- bcc Fe, uniaxial strain ∥ [001]: +2.4%, transverse dimensions constant: PBEsol D(E) averaged from about 0.2 eV below to about 0.2 eV above EF 0.965 states/eV per atom, mean Fermi speed 4.044 10⁵ m/s, spin polarisation near the Fermi level 45.50 %, maximum site-projected spin moment 2.114 Bohr magnetons; vs lab value: unstrained Fe (Im-3m): ordered moment = 2.18 μB (for Fe, net of 3d and 4s parts, neutron diffraction)
- InAlSeTe (No. 156): GLLB-SC CBM effective mass 0.16 mₑ